{"formula": "triclinic Ba6Au3Cu9Zn2As10", "sg": "P1", "case": "intermediate pair", "xc": "HSE06", "mean density of states in a window of roughly ±0.4 eV centred on EF [states/eV per atom]": 0.180}
{"formula": "hexagonal Ta2NbN3", "sg": "P-6", "xc": "r2SCAN", "mean density of states in a window of roughly ±0.4 eV centred on EF [states/eV per atom]": 0.111}
{"formula": "hexagonal MnCoGe", "sg": "P63/mmc", "case": "V substituting for Mn, 1 in 12", "xc": "BLYP", "mean density of states in a window of roughly ±0.4 eV centred on EF [states/eV per atom]": 0.885, "DOS spin polarization near EF [%]": -11.29, "total spin moment ms of the cell [μB]": 36.06, "largest local magnetic moment (spin contribution) [μB]": 2.908}
{"formula": "hexagonal Ni2Cu3Al3", "sg": "P-62m", "case": "neutral carbon at an interstitial site, supercell size: 24 atoms", "xc": "r2SCAN+rVV10", "mean density of states in a window of roughly ±0.4 eV centred on EF [states/eV per atom]": 0.343}